Calculated properties

At the PBEsol ΔSCF on r2SCAN geometries level, a Ti atom (bonded to 5 N at 1.94 to 2.15 Å; 2.3 Å from the defect's centre; in the electrode's outer plane) at an O vacancy (2.0 Å into the monoclinic HfO2(010) from the electrode's outer plane) in a stack of monoclinic HfO2(010) between TiN(001) electrodes with 3.7 more O per nm² (remark: atoms' shifts narrowly missed their lab check; one small model of the interface; a lower structure may be missing) shows a defect-induced shift in the Ti 2p binding energy of the same atom of -0.53 eV, an initial-state term of ΔEB(Ti 2p) relative to the same atom in the defect-free model of -0.63 eV and a Ti 2p ΔBE, final-state part (with defect minus without, same atom) of 0.10 eV.